PBE predicts that Ge7Si in Amm2 (+4.5% shear strain between [001] and [100]) has an energy difference ΔE with respect to the unstrained lattice of 7.800 meV/atom and a τ of 2.414 GPa.
LDA predicts that half-Heusler LuNiSb in F-43m (+1.2% biaxial strain in the (111) plane) has an energy difference ΔE with respect to the unstrained lattice of 3.213 meV/atom and an average in-plane stress (σ_xx + σ_yy)/2 (tensile > 0) of 2.625 GPa.
GFN1-xTB (tight binding) predicts that wurtzite GaP in P63mc (+3% biaxial strain in the (11-20) plane) has an energy difference ΔE with respect to the unstrained lattice of 17.41 meV/atom and an average in-plane stress (σ_xx + σ_yy)/2 (tensile > 0) of 3.972 GPa.
PBE predicts that In4NPAs2 in Pm (+2.4% axial strain along [010] at fixed cross-section) has an energy difference ΔE with respect to the unstrained lattice of 4.130 meV/atom and a tension-positive uniaxial stress of 2.259 GPa.
PBE gives GeSi3 in P3m1 (+2.4% biaxial strain in the (0001) plane, other dimensions held) an energy difference ΔE with respect to the unstrained lattice of 15.27 meV/atom and an average in-plane stress (σ_xx + σ_yy)/2 (tensile > 0) of 4.617 GPa.
rigid-ion Morse (force field) gives Ba2TiSnO6 in Fm-3m (-1.2% biaxial strain in the (001) plane) an energy difference ΔE with respect to the unstrained lattice of 3.036 meV/atom and an average in-plane stress (σ_xx + σ_yy)/2 (tensile > 0) of -3.099 GPa.
PET-OMAD-S (machine-learned potential) gives SrPbTi2O6 in I-42m (+1.5% (001) biaxial strain) (remark: doubtful) an energy difference ΔE with respect to the unstrained lattice of 4.512 meV/atom and an average in-plane stress (σ_xx + σ_yy)/2 (tensile > 0) of 4.297 GPa.
rev-vdW-DF2 gives GeBiSbTe4 in R3m (+2% equibiaxial strain in (0001), other strain components zero) an energy difference ΔE with respect to the unstrained lattice of 6.920 meV/atom and an average in-plane stress (σ_xx + σ_yy)/2 (tensile > 0) of 1.707 GPa.
GFN1-xTB (tight binding) predicts that ε-Ti2N (+3% axial strain along [100] at fixed cross-section) has an energy difference ΔE with respect to the unstrained lattice of -63.71 meV/atom and a tension-positive uniaxial stress of 1.919 GPa.
SevenNet-0 (machine-learned potential) gives BaSrRu2O6 in Imm2 (+1% (001) biaxial strain) an energy difference ΔE with respect to the unstrained lattice of 1.694 meV/atom and an average in-plane stress (σ_xx + σ_yy)/2 (tensile > 0) of 2.051 GPa.
PET-OMAD-S (machine-learned potential) predicts that HfTi3C2N2 in Pmm2 (-3% uniaxial strain along [010]) has an energy difference ΔE with respect to the unstrained lattice of 17.71 meV/atom and a tension-positive uniaxial stress of -19.61 GPa.
SevenNet-0 (machine-learned potential) predicts that HfMoNi in Imma (-0.5% biaxial strain in the (001) plane) has an energy difference ΔE with respect to the unstrained lattice of 0.345 meV/atom and an average in-plane stress (σ_xx + σ_yy)/2 (tensile > 0) of -0.675 GPa.
PBE gives YRh3C in Pm-3m (+3% axial strain along [111] at fixed cross-section) an energy difference ΔE with respect to the unstrained lattice of 11.71 meV/atom and a tension-positive uniaxial stress of 8.344 GPa.
MS2 predicts that MgGeN2 in P3m1 (-1.5% (0001) biaxial strain) has an energy difference ΔE with respect to the unstrained lattice of 6.204 meV/atom and an average in-plane stress (σ_xx + σ_yy)/2 (tensile > 0) of -5.226 GPa.
PBEsol predicts that TiSi2O6 in C222 (+2% equibiaxial strain in (001), other strain components zero) has an energy difference ΔE with respect to the unstrained lattice of 8.425 meV/atom and an average in-plane stress (σ_xx + σ_yy)/2 (tensile > 0) of 4.176 GPa.
PET-OMat-S (machine-learned potential) predicts that MgZnO2 in R3m (+2.4% uniaxial strain parallel to [11-20]) has an energy difference ΔE with respect to the unstrained lattice of 2.762 meV/atom and a tension-positive uniaxial stress of 3.019 GPa.